DFT results

Q: What does DFT (r2SCAN) give for monoclinic SrPd₂Sn₂ in No. 11?
A: The interband ε2 (3 eV) is 4.8 and the interband ε2 (5 eV) is 6.6.

Task: estimate the DFT (r2SCAN) result for tetragonal Pt₃In in No. 139.
Answer: interband ε2 (0.5 eV) 57, interband ε2 (0.75 eV) 54, interband ε2 (1 eV) 58, interband ε2 (1.25 eV) 45, interband ε2 (1.5 eV) 41 and interband ε2 (2 eV) 31